With HSE06 on r2SCAN geometries, we obtain for amorphous Ga-Zn oxide (Ga:Zn = 1:5) (defect-free) (remark: such values missed their lab check; a learned potential made the glass) a maximum mean magnitude of the ⁶⁷Zn nuclear quadrupole coupling constant C_Q over 7 quenched samples of 23.8 MHz, a 1σ scatter of the mean quadrupole coupling constant magnitude C_Q of ⁶⁷Zn over 7 quenched samples of 0.7 MHz, a gallium-71 mean absolute C_Q (average of 7 quenched samples) of 15.9 MHz, a mean size of the quadrupole coupling C_Q of ⁷¹Ga, lowest of 7 quenched samples of 14.2 MHz, an average magnitude of the ⁷¹Ga quadrupole coupling constant C_Q, maximum of 7 quenched samples of 18.6 MHz and a 1σ of the mean absolute ⁷¹Ga C_Q over 7 quenched samples of 1.7 MHz.